DFT results

At the DFT-PBEsol level, Cd2Hg2S3Se (Pm) (-2.25% biaxial strain in the (010) plane) (remark: doubtful: the gap is so narrow that the bands may be crossed or inverted) shows a calculated band gap of 0.06 eV. In experiments on unstrained ScN (Fm-3m), the band gap is 0.9 eV. At the TPSS level, cubic ScN (biaxially strained by +1% in the (001) plane) (remark: doubtful: the gap is so narrow that the bands may be crossed or inverted) shows a calculated band gap of 0.02 eV. According to DFT (LDA), Y6AsP4Bi (C2/m) (-0.8% uniaxial strain along [001]) has a calculated band gap of 0.00 eV. According to DFT-HSE06, orthorhombic ZnIn₂SnSb₄ (Fmm2) has a calculated band gap of 0.35 eV. At the B1WC level, Na2ScCrSe4 (P2/m) (spins up-up-down) shows a calculated band gap of 1.66 eV. Measurements on AsS (realgar, P21/c) find a band gap of 2.5 eV. At the HSE06+D3(BJ) level, monoclinic AsS (C2/m) (remark: doubtful) shows a calculated band gap of 0.60 eV. According to DFT-r2SCAN, FeCo3Ni12 (P4/mmm) has a calculated band gap of 0.00 eV. According to HISS, tetragonal Pt₂Ni₂Ru₃Rh (I4mm) has a calculated band gap of 0.00 eV.